Calculated properties

crystal & system & method & remark & surface-normal component of the infrared intensity per cell [km/mol] \\
\hline
Si(001)-(2×1) with its outermost layer of Ge, otherwise bare & band of the antisymmetric Ge-Si stretch of SiH bonded to two Ge and Si (mixed with the motion of the slab's own bonds; one mode per cell) at the reacting site after the step SiH2* → SiH* + H* (bridging neighbouring atoms of two dimers in one row (Ge and Ge)), computational cell 2.4 nm² in area & rev-vdW-DF2 & not checked against measurements; the product may have lower forms & 0.0 \\